Q: What does r²SCAN+rVV10 give for InTe₂Se (P2₁/m, monoclinic)?
A: The B_0 is 36 GPa.

Task: estimate the r²SCAN shifted to the HSE06 gap result for KLi3U4S12 (Im-3).
Answer: long-wavelength index of refraction 2.65, electronic dielectric constant 7.05, real refractive index (589 nm) 3.05, direct absorption onset at α = 1 μm⁻¹ 2.54 eV, computed absorption threshold measured from the band-gap energy 0.32 eV and direct absorption onset at α = 10 μm⁻¹ 2.59 eV

Q: What does hybrid DFT (HSE06) give for SrCuZnF₆ (C2, monoclinic)?
A: The computed E_g^dir is 4.78 eV.

Q: What does DFT (r2SCAN) give for Sc₄IrPd₃ (P4/mmm, tetragonal)?
A: The reflectivity at 450 nm is 26 %, the reflectivity at 550 nm is 43 %, the reflectivity at 633 nm is 53 % and the reflectivity at 650 nm is 56 %.